DFT results

compound  space group  case  method  result
tetragonal Nb4TaW4  I4/mmm, No. 139  -  r2SCAN meta-GGA  mean surface energy of the equilibrium shape 2.89 J/m²; flatness of the equilibrium shape 1.1; elongation of the equilibrium shape 1; formation energy of a 5 nm particle 0.341 eV per atom
orthorhombic GePtY  Pnma, No. 62  face: (1 0 1)  r2SCAN meta-GGA  mean surface energy of the equilibrium shape 1.31 J/m²; share of the equilibrium shape on its main form of face 39.4 %; flatness of the equilibrium shape 1.19; elongation of the equilibrium shape 1.06; sphericity of the equilibrium shape 0.93; formation energy of a 5 nm particle -1.026 eV per atom
Gd2Cu2Tl  P4/mbm  -  r2SCAN meta-GGA  mean surface energy of the equilibrium shape 1.12 J/m²; share of the equilibrium shape on its main form of face 45 %; flatness of the equilibrium shape 1.07; elongation of the equilibrium shape 1; sphericity of the equilibrium shape 0.95; formation energy of a 5 nm particle -0.115 eV per atom
rhombohedral C5Ta2Zr4  R-3m, No. 166  -  r2SCAN meta-GGA  mean surface energy of the equilibrium shape 1.90 J/m²; share of the equilibrium shape on its main form of face 96.8 %; flatness of the equilibrium shape 1; elongation of the equilibrium shape 1.06; sphericity of the equilibrium shape 0.81; formation energy of a 5 nm particle -0.676 eV per atom
palmierite-type O8Sr3V2  -  face: (0 0 1)  r2SCAN meta-GGA  mean surface energy of the equilibrium shape 0.74 J/m²; share of the equilibrium shape on its main form of face 42 %; flatness of the equilibrium shape 1.005; elongation of the equilibrium shape 1; sphericity of the equilibrium shape 0.95; formation energy of a 5 nm particle -3.044 eV per atom
tetragonal Al2PdZr2  P4/mbm, No. 127  -  r2SCAN meta-GGA  mean surface energy of the equilibrium shape 1.888 J/m²; share of the equilibrium shape on its main form of face 51 %; flatness of the equilibrium shape 1; elongation of the equilibrium shape 1.06; sphericity of the equilibrium shape 0.97; formation energy of a 5 nm particle -0.399 eV per atom
Sc3Ni4Al  R-3m  -  r2SCAN meta-GGA  mean surface energy of the equilibrium shape 1.501 J/m²; flatness of the equilibrium shape 1.05; elongation of the equilibrium shape 1; formation energy of a 5 nm particle -0.339 eV per atom
tetragonal O3PbTi  -  -  DFT (PBEsol)  mean surface energy of the equilibrium shape 0.79 J/m²; share of the equilibrium shape on its main form of face 28 %
monoclinic MnO6V2  -  -  r2SCAN meta-GGA  mean surface energy of the equilibrium shape 0.669 J/m²; share of the equilibrium shape on its main form of face 30 %; flatness of the equilibrium shape 1.27; elongation of the equilibrium shape 1.05; formation energy of a 5 nm particle -2.397 eV per atom
AlB2-type B2Hf  P6/mmm, No. 191  -  r2SCAN meta-GGA  mean surface energy of the equilibrium shape 3.18 J/m²; flatness of the equilibrium shape 1.02; elongation of the equilibrium shape 1; sphericity of the equilibrium shape 0.94; formation energy of a 5 nm particle -0.819 eV per atom
HfTaN  P3m1  -  r2SCAN meta-GGA  mean surface energy of the equilibrium shape 2.29 J/m²; share of the equilibrium shape on its main form of face 76.8 %; flatness of the equilibrium shape 1; elongation of the equilibrium shape 1.15; sphericity of the equilibrium shape 0.88; formation energy of a 5 nm particle -0.925 eV per atom
Al2GeS  I-42d  face: (0 0 1)  r2SCAN meta-GGA  mean surface energy of the equilibrium shape 0.82 J/m²; share of the equilibrium shape on its main form of face 49 %; flatness of the equilibrium shape 1; elongation of the equilibrium shape 1.12; sphericity of the equilibrium shape 0.94; formation energy of a 5 nm particle -0.363 eV per atom